We ran r2SCAN with semicore states on a Ga atom (bonded to 4 O at 1.82 to 1.87 Å) (the 3rd highest in coupling of 3 such) in amorphous In-Ga-Zn-O (In:Ga:Zn = 4:1:1) (non-defective cell, melt-quench realization 5) (remark: such values missed their lab check; a learned potential made the glass) and found that its quadrupole coupling C_Q of ⁷¹Ga is -15.9 MHz.
When a Ga atom (bonded to 4 O; 2.46 Å from the defect) at an O vacancy holding two H (charge 0; as two H on metals; the missing O was bonded to 3 Ga; nearest metals Ga at 1.6 Å, Ga at 2.0 Å, Ga at 2.1 Å, Ga at 3.0 Å and Ga at 3.6 Å) in amorphous Ga2O3 is calculated with HSE06 on r2SCAN geometries (remark: such values missed their lab check; a learned potential made the glass), the quadrupole coupling C_Q of ⁷¹Ga is -12.7 MHz.
We ran HSE06 on r2SCAN geometries on a Ga atom (neighbours O at 1.83, 1.87 and 1.91 Å; H at 1.65 Å; nearest metal Zn at 2.89 Å; 1.65 Å from the defect) at an O vacancy holding one H (charge -1; as H on metal; the missing O was bonded to 2 Ga and 1 Zn; nearest metals Ga at 1.4 Å, Zn at 1.8 Å, Ga at 2.2 Å, Ga at 3.1 Å and Ga at 3.2 Å) in amorphous Ga-Zn mixed oxide with a molar Ga-to-Zn ratio of 2:1 (remark: such values missed their lab check; a learned potential made the glass; metals trap two of the electrons) and found that its quadrupole coupling C_Q of ⁷¹Ga is 26.6 MHz and its field-gradient asymmetry η is 0.59.
When a Ga atom (bonded to 4 O at 1.78 to 1.92 Å) in amorphous Ga-Zn mixed oxide with a molar Ga-to-Zn ratio of 5:1 (non-defective cell, melt-quench realization 3) is calculated with r2SCAN with semicore states (remark: such values missed their lab check; a learned potential made the glass), the quadrupole coupling C_Q of ⁷¹Ga is 28.5 MHz.
When a Ga atom (bonded to 4 O; 3.60 Å from the defect) at interstitial H (charge -1; as a hydroxyl; nearest metals In at 2.4 Å, Ga at 2.5 Å, Ga at 2.7 Å, In at 2.8 Å and In at 2.8 Å) in amorphous In-Ga-Zn-O (In:Ga:Zn = 1:4:1) is calculated with LAK on r2SCAN geometries (remark: such values missed their lab check; a learned potential made the glass; metals trap two of the electrons, and in HSE06 such forms are almost never as stable as charge +1; includes a lasting rearrangement of the glass), the quadrupole coupling C_Q of ⁷¹Ga is 16.3 MHz.
We ran r2SCAN with semicore states on a Ga atom (bonded to 5 O at 1.88 to 1.95 Å) in amorphous In-Ga oxide (In:Ga = 1:5) (defect-free, quenched sample 8) (remark: such values missed their lab check; a learned potential made the glass) and found that its quadrupole coupling C_Q of ⁷¹Ga is 19.9 MHz.
When a Ga atom (with a share of the trapped electrons; neighbours O at 1.85, 1.90 and 1.92 Å; nearest metal Ga at 2.44 Å; 1.75 Å from the defect) at an O vacancy (charge 0; the missing O was bonded to 1 In and 2 Ga; nearest metals Ga at 1.6 Å, Ga at 1.8 Å, In at 2.5 Å, Ga at 3.0 Å and Zn at 3.2 Å) in amorphous In-Ga-Zn-O (In:Ga:Zn = 1:3:2) is calculated with LAK on r2SCAN geometries (remark: such values missed their lab check; a learned potential made the glass; the sign means little, as η is near 1), the quadrupole coupling C_Q of ⁷¹Ga is -21.0 MHz and the field-gradient asymmetry η is 0.91.
We ran HSE06 on r2SCAN geometries on a Ga atom (bonded to 4 O; 3.14 Å from the defect) at interstitial H (charge -1; as a hydroxyl; nearest metals Zn at 2.2 Å, Zn at 2.4 Å, Zn at 2.5 Å, In at 3.0 Å and In at 3.1 Å) in amorphous In-Ga-Zn-O (In:Ga:Zn = 3:2:1) (remark: such values missed their lab check; a learned potential made the glass; the structure isn't a minimum in HSE06; it may ionize in a larger cell; metals trap two of the electrons, and in HSE06 such forms are almost never as stable as charge +1) and found that its quadrupole coupling C_Q of ⁷¹Ga is 14.8 MHz.